CH$_3$NH$_2$* dissociation into CH$_3$* and NH$_2$* on W(110)
functional: RPBE//rev-vdW-DF2
remark: only an estimate, as no saddle converged
activation barrier from the adsorbed reactant: 1.37 eV
energy of the transition state relative to the gas-phase reactant: 0.60 eV